Calculated properties

[HSE06 hybrid DFT] TiZr₃O₈ (space group P4̄3m), ε_biax = +2.4% in the (001) plane: calculated smallest direct gap = 5.099 eV, energy relative to the unstrained cell = 15.66 meV/atom, mean in-plane stress, positive in tension = 9.671 GPa
[r²SCAN+D3(BJ)] PdGeS₄ (space group P2/m) (remark: doubtful: it includes the strain energy of another functional's geometry): formation energy = -0.39 eV/atom